Simulation summary

Crystal  Symmetry  System  Theory  Remark  Result
orthorhombic GaPdY  Pnma  r2SCAN-relaxed structure, b < a < c  r²SCAN  -  ballistic conductance per unit area across the (001) plane 0.359 ×10¹⁵ S/m²; ballistic conductance per unit area across the (100) plane 0.507 ×10¹⁵ S/m²; ballistic conductance per unit area across the (010) plane 0.510 ×10¹⁵ S/m²; ballistic conductance per unit area across the (110) plane 0.529 ×10¹⁵ S/m²; ballistic conductance per unit area across the (101) plane 0.463 ×10¹⁵ S/m²; ballistic conductance per unit area across the (011) plane 0.478 ×10¹⁵ S/m²
rutile O$_{2}$Os  -  r2SCAN-optimized geometry  r2SCAN + SOC  -  ballistic conductance per unit area across the (001) plane 0.335 ×10¹⁵ S/m²; ballistic conductance per unit area across the (100) plane 0.326 ×10¹⁵ S/m²; ballistic conductance per unit area across the (110) plane 0.344 ×10¹⁵ S/m²; ballistic conductance per unit area across the (101) plane 0.336 ×10¹⁵ S/m²; ballistic conductance per unit area across the (111) plane 0.337 ×10¹⁵ S/m²
orthorhombic Au$_{2}$Lu$_{5}$Te$_{2}$  Cmce  r2SCAN-optimized geometry with lattice parameters b < c < a  LAK  without dispersion, so weakly bound layers or chains may lie too far apart  ballistic conductance per unit area across the (111) plane 0.225 ×10¹⁵ S/m²
cubic GaLi$_{2}$Pd  F$\bar{4}$3m  -  TASK  not checked against measurements  ballistic conductance per unit area across the (001) plane 0.930 ×10¹⁵ S/m²; ballistic conductance per unit area across the (110) plane 0.881 ×10¹⁵ S/m²; ballistic conductance per unit area across the (111) plane 0.899 ×10¹⁵ S/m²; ⟨G/A⟩ in the ballistic limit, averaged over all plane normals 0.902 ×10¹⁵ S/m²